First-principles data

ZnCd2MgS4 (P3m1)
functional: GGA-PBEsol
conduction-band effective mass: 0.16 m_0

CdSn3O4 (P4mm), on the lattice of MgSn3O4
functional: rev-vdW-DF2
remark: doubtful: the gap is so narrow that the bands may be inverted
conduction-band effective mass: 0.85 m_0

ZnBeSTe (Cm), (001) plane strained biaxially by -0.8%
functional: GGA-PBEsol
conduction-band effective mass: 0.36 m_0

GeBiSbTe4, atomically thin sheet, in-plane strain: +0.5%, biaxial
functional: GGA-PBEsol
remark: doubtful: the gap is so narrow that the bands may be inverted
conduction-band effective mass: 0.09 m_0

Al5GaAs6 (Pmm2)
functional: GGA-PBE
conduction-band effective mass: 0.11 m_0

Sn2AlLiO6 (R3)
functional: GGA-PBEsol
conduction-band effective mass: 0.30 m_0

Ca3W2O9 (R-3c)
functional: GGA-PBE
remark: doubtful
conduction-band effective mass: 7.37 m_0

corundum-type Ta2Mg4O9, (11-20) plane strained biaxially by +2.4%
functional: r²SCAN
conduction-band effective mass: 1.52 m_0

AlInZn2O5 (P6_3/mmc)
functional: r2SCAN+rVV10
conduction-band effective mass: 0.28 m_0

PdK2F4 (P4/mmm)
functional: GGA-PBEsol
remark: doubtful
conduction-band effective mass: 2.68 m_0

Al2ScGaO6 (Imm2)
functional: mBJ
conduction-band effective mass: 0.89 m_0

InBe2N2Cl (P-6m2), lattice parameters set to Be2YN2Cl values
functional: RPBE
conduction-band effective mass: 0.26 m_0